crystal & space group & system & method & bulk elastic modulus [GPa] & experimental value \\
\hline
trigonal C8Si7V & P3m1, #156 & - & PET-OMat-S (machine-learned potential) & 206 & - \\
Pt & Fm-3m & - & r²SCAN & 274 & bulk modulus 278.3 GPa (300 K) \\
tetragonal InN2Zn7 & P4/mmm, #123 & - & MACE-MPA-0 (machine-learned potential) & 76 & - \\
orthorhombic BiCFN2 & Cmcm, #63 & - & r²SCAN & 74 & - \\
tetragonal Pd4RuSc5 & P4/mmm, #123 & - & PBEsol & 131 & - \\
tetragonal AlWZr2 & P4/mmm, #123 & lattice parameters set to Ti2WAl values & r²SCAN & 241 & - \\
UPt2In & I4/mmm & - & MACE-MPA-0 (machine-learned potential) & 124 & - \\
cubic AgNiSn & F-43m, #216 & - & r²SCAN & 106 & - \\
TaV3O8 & R-3 & on the lattice of TaIr3O8 & PBEsol & 214 & - \\
trigonal Br3H2ISc2 & P3m1, #156 & - & PET-MAD-S 1.6+D3(BJ) (machine-learned potential) & 35 & - \\
orthorhombic silver selenide (Ag2Se) & Cmcm, #63 & - & PBEsol & 29 & - \\
A15 PdV3 & Pm-3n, #223 & - & r²SCAN & 213 & - \\
orthorhombic HgMgTe5Zn3 & Imm2, #44 & - & PET-MAD-S 1.6 (machine-learned potential) & 43 & - \\
orthorhombic Cd3Se3TeZn & Pmm2, #25 & - & r²SCAN & 52 & - \\
ScVSb & I4/mmm & - & PBEsol & 112 & - \\
monoclinic As2La4TaTe & P2/m, #10 & - & r²SCAN & 60 & - \\